DFT results

the reaction Ru(CH2CHCHCH2)* + O* → Ru(CH2CHCCH2)* + OH* on Ru(10-15)
functional: harmonic transition-state theory on rev-vdW-DF2
remark: this method missed its lab check on barriers
log10 of the forward rate constant in s⁻¹ at 200 °C, per site at unit coverages: -7.4
log10 of the forward rate constant in s⁻¹ at 300 °C, per site at unit coverages: -3.8
log10 of the forward rate constant in s⁻¹ at 400 °C, per site at unit coverages: -1.3
log10 of the site-normalized backward rate constant in s⁻¹ at unit coverages, 300 °C: 0.5